## triclinic VFe3O6 (space group P1, no. 1)
r2SCAN+U results
density ρ: 4.79 g/cm3
formation energy with respect to competing phases: 35 meV/atom

## rhombohedral VNaS2 (space group R3m, no. 160)
r2SCAN meta-GGA results
density ρ: 3.15 g/cm3
formation energy with respect to competing phases: 20 meV/atom
energy of cohesion: 4.22 eV atom⁻¹

## triclinic Ni3Mg5Li2O10 (space group P1, no. 1)
r2SCAN meta-GGA results
density ρ: 4.41 g/cm3
formation energy with respect to competing phases: 14 meV/atom
energy of cohesion: 4.92 eV atom⁻¹

## tetragonal PtRhLaGeSi (space group P4/nmm, no. 129)
r2SCAN meta-GGA results
density ρ: 9.67 g/cm3
formation energy with respect to competing phases: -16 meV/atom
energy of cohesion: 5.83 eV atom⁻¹
total DOS at the Fermi energy: 0.36 per eV per atom

## Na4(CO3)F2 (space group P1)
r2SCAN meta-GGA results
density ρ: 2.55 g/cm3
energy of cohesion: 4.48 eV atom⁻¹

## triclinic Li10CuO8 (space group P1, no. 1)
r2SCAN meta-GGA results
density ρ: 2.62 g/cm3
energy of cohesion: 3.76 eV atom⁻¹

## ScVO3 (space group Pnma)
r2SCAN+U results
density ρ: 4.62 g/cm3
formation energy with respect to competing phases: 32 meV/atom

## CsCl-type TmAu (space group Pm-3m)
DFT (PBE) results
density ρ: 13.56 g/cm3
total DOS at the Fermi energy: 0.48 per eV per atom

## hexagonal Al3PdIr2Hf3 (space group P-62m, no. 189)
DFT (PBE) results
density ρ: 11.85 g/cm3
formation energy with respect to competing phases: -64 meV/atom
energy of cohesion: 6.20 eV atom⁻¹
total DOS at the Fermi energy: 0.33 per eV per atom

## K2NaVO4 (space group Ccc2)
r2SCAN meta-GGA results
density ρ: 2.78 g/cm3
energy of cohesion: 4.68 eV atom⁻¹

## TlBiS3 (space group Pnma)
r2SCAN+rVV10 results
density ρ: 6.66 g/cm3
formation energy with respect to competing phases: 96 meV/atom
energy of cohesion: 3.13 eV atom⁻¹

## Ca2PdWO6 (space group P21/c)
r2SCAN meta-GGA results
density ρ: 6.35 g/cm3
formation energy with respect to competing phases: 121 meV/atom
energy of cohesion: 5.74 eV atom⁻¹

## K2MoCl4 (space group P4/mmm)
r2SCAN+rVV10 results
density ρ: 2.66 g/cm3
formation energy with respect to competing phases: 53 meV/atom
energy of cohesion: 3.66 eV atom⁻¹

## orthorhombic AuK2Sb (space group Cmcm, no. 63)
DFT (PBE) results
density ρ: 4.70 g/cm3
formation energy with respect to competing phases: -45 meV/atom
energy of cohesion: 2.39 eV atom⁻¹

## tetragonal ZnBaGe (space group P4/nmm, no. 129)
r2SCAN meta-GGA results
density ρ: 5.76 g/cm3
energy of cohesion: 3.01 eV atom⁻¹
total DOS at the Fermi energy: 0.12 per eV per atom

## tetragonal Rh4TmB4 (space group P42/nmc, no. 137)
DFT (PBE) results
density ρ: 9.88 g/cm3
formation energy with respect to competing phases: 9 meV/atom
total DOS at the Fermi energy: 0.48 per eV per atom